First-principles data

At the DFT-r2SCAN level, La3AlGe [Pmc21] shows a crystallographic density Dx of 5.69 g cm⁻³, a signed distance to the hull of all other phases (positive above) of 45 meV per atom, an E_coh of 4.46 eV atom⁻¹ and a total density of states (TDOS) at EF of 0.38 per eV per atom.
At the DFT-r2SCAN level, W on CdZnTe2(110) shows an interface energy E_int of 2.09 J m⁻².
At the r²SCAN+rVV10 with HSE06 band edges level, R-3m Ba2NF(10-14) on F-43m LiAlSi(110) shows a valence-band edge of Ba2NF above that of LiAlSi of -1.72 eV and a conduction-band edge of Ba2NF above that of LiAlSi of -0.340 eV.
According to r²SCAN+rVV10, P21/m Nb2Se3(10-1) on P21/m Ta2Se3(10-1) has a work of separation of 0.667 J m⁻², a minimum atom–atom distance between film and substrate of 2.97 angstrom and a contact potential of 0.250 eV.
According to HSE06 + spin-orbit coupling, the SiGe (9.375% Ge)/SiGe (28.125% Ge) heterojunction grown on Si(110) has a conduction-band edge of Si0.71875Ge0.28125 above that of Si0.90625Ge0.09375 of 0.0397 eV, a valence-band edge of Si0.90625Ge0.09375 above that of Si0.71875Ge0.28125 of -0.203 eV, a calculated Eg(Si0.90625Ge0.09375) of 1.04 eV and a calculated Eg(Si0.71875Ge0.28125) of 0.876 eV.
According to r²SCAN+rVV10, the (100) surface plane of rock salt YBi has a γ_surf of 0.7 J m⁻².
At the r²SCAN+rVV10 with HSE06 band edges level, Na2S5(110) [Pnma] on a Ge(110) [Fd-3m] substrate shows a valence-band edge of Na2S5 above that of Ge of -1.33 eV and a conduction-band edge of Na2S5 above that of Ge of 0.783 eV.
According to r²SCAN+rVV10, a film of Rb2PtCl6(110) [Fm-3m] on MgTe2(110) [Pa-3], lattice match 2 has a work of separation of 0.249 J m⁻², a minimum atom–atom distance between film and substrate of 2.52 angstrom and an interface dipole (ID) of -0.0600 eV.
According to r²SCAN+rVV10, a film of TmTl(110) [Pm-3m] on HoMg(110) [Pm-3m] has a work of separation of 2.32 J m⁻², a minimum atom–atom distance between film and substrate of 3.16 angstrom and a contact potential of 0.0643 eV.
According to r²SCAN+rVV10 with HSE06 band edges, 1L-α-In2Se3 (tetrahedral In down) in contact with Ta2Se (remark: this method failed a lab check: a barrier's change between two contacts, against spectra) has an Ec − EF at the interface of 0.119 eV and an EF − Ev at the interface of 1.42 eV.
At the r²SCAN+rVV10 level, P6/mmm NbB2(10-11) on P212121 BaSiO3(001) shows a minimum atom–atom distance between film and substrate of 2.26 angstrom and an interface dipole (ID) of 2.94 eV.
At the r²SCAN+rVV10 with HSE06 band edges level, 1L-PtSTe/1L-WTe2 shows a conduction-band edge of PtSTe above that of WTe2 of -0.149 eV.
At the r²SCAN+rVV10 with HSE06 band edges level, 1L-CdBr2/1L-SnSe2 shows a conduction-band edge of CdBr2 above that of SnSe2 of 1.52 eV.
According to r²SCAN+rVV10 with HSE06 band edges, SnSe(010) [Cmcm] on a SrHfO3(010) [Pnma] substrate has a valence-band edge of SnSe above that of SrHfO3 of 2.92 eV and a conduction-band edge of SnSe above that of SrHfO3 of -2.33 eV.
At the r²SCAN+rVV10 level, a film of La2BiO2(101) [I4/mmm] on Ag(110) [Fm-3m] shows a work of separation of 1.20 J m⁻², a minimum atom–atom distance between film and substrate of 2.50 angstrom and a contact potential of -0.846 eV.
At the r²SCAN+rVV10 level, Ta3Al2C [P4132] shows a work of adhesion to Al(111) (r2SCAN+rVV10) of 3.10 J m⁻² and an adhesion-to-cohesion ratio for contact with aluminum (111) at the r²SCAN-rVV10 level of 1.416.
At the r²SCAN+rVV10 level, F-43m BP(110) on C2/c Lu2SiO5(20-1) shows a work of separation of 1.24 J m⁻², a minimum atom–atom distance between film and substrate of 1.51 angstrom and an interface dipole (ID) of 1.42 eV.
According to r²SCAN+rVV10, a film of Pd2B(010) [Pnnm] on BaO(100) [Fm-3m] (remark: this method failed a lab check: work of separation) has a work of separation of 0.950 J m⁻².
At the r²SCAN+rVV10 level, P4/nmm HfSiS(001) on Pnma Rb2ZnCl4(001) shows a minimum atom–atom distance between film and substrate of 2.94 angstrom and an interface dipole (ID) of 1.24 eV.
At the HSE06 + spin-orbit coupling level, the CdS/HgCdS (18.75% Hg) heterojunction grown on InP(001) shows a conduction-band edge of Hg0.1875Cd0.8125S above that of CdS of -0.242 eV, a valence-band edge of CdS above that of Hg0.1875Cd0.8125S of -0.123 eV, a calculated Eg(CdS) of 2.09 eV and a calculated Eg(Hg0.1875Cd0.8125S) of 1.73 eV.
At the r²SCAN+rVV10 with HSE06 band edges level, the Tl(10-10) [P63/mmc]/HfSiO4(100) [I41/amd] contact (remark: this method failed a lab check: a barrier's change between two metals on one substrate) shows an Ec − EF at the interface of 2.30 eV and an EF − Ev at the interface of 4.99 eV.
According to r²SCAN+rVV10, monolayer PtSe2 on ZrC(100) has an unrelaxed W_sep of 0.818 J m⁻², an interface distance d of 2.89 angstrom, a contact work function of 3.88 eV and a change in E_vac after adding the 2D layer of 0.666 eV.
At the r²SCAN+rVV10 with HSE06 band edges level, MgSiN2(100) [Pna21] on a MoTe2(0001) [P63/mmc] substrate shows a valence-band edge of MgSiN2 above that of MoTe2 of -1.13 eV and a conduction-band edge of MgSiN2 above that of MoTe2 of 3.25 eV.
According to DFT-r2SCAN, Cu on GaSb(001) has an interface energy E_int of 0.940 J m⁻².
At the r²SCAN+rVV10 with HSE06 band edges level, the YGe(001) [Cmcm]/InGaN2(010) [Pmc21] [wurtzite (10-10)] contact (remark: this method failed a lab check: a barrier's change between two metals on one substrate) shows an Ec − EF at the interface of -0.173 eV and an EF − Ev at the interface of 1.77 eV.
At the r²SCAN+rVV10 with HSE06 band edges level, KErTe2(0001) [R-3m] on a Bi2Te2Se(0001) [R-3m] substrate (remark: 4f levels left out) shows a valence-band edge of KErTe2 above that of Bi2Te2Se of 1.25 eV and a conduction-band edge of KErTe2 above that of Bi2Te2Se of 2.60 eV.
At the r²SCAN+rVV10 level, a film of TiSi2(021) [Cmcm] on Sb2Se3(101) [Pnma] shows a minimum atom–atom distance between film and substrate of 2.27 angstrom and an interface dipole (ID) of 0.0327 eV.
At the HSE06 with r²SCAN's spin-orbit shift level, 1L-PbI2/1L-PtSSe shows a calculated Eg(PtSSe) of 2.11 eV and a calculated Eg(PbI2) of 2.54 eV.
At the r²SCAN+rVV10 level, Cmcm TiSi2(010) on P63mc CdS(11-20) shows a minimum atom–atom distance between film and substrate of 2.58 angstrom and an interface dipole (ID) of -0.333 eV.
At the r²SCAN with HSE06 band edges level, a Gd3Si5/Si(110) Schottky contact (remark: this method failed a lab check: a barrier's change on adding atoms; 4f levels left out) shows an Ec − EF at the interface of 0.416 eV and an EF − Ev at the interface of 0.703 eV.
According to r²SCAN+rVV10, a film of LaPt2(100) [Fd-3m] on InP(100) [F-43m] (remark: this method failed a lab check: work of separation) has a work of separation of 2.12 J m⁻².
At the r²SCAN+rVV10 level, a film of ScPt3(110) [Pm-3m] on ZnSnAs2(110) [I-42d] shows a minimum atom–atom distance between film and substrate of 2.37 angstrom and an interface dipole (ID) of 0.0646 eV.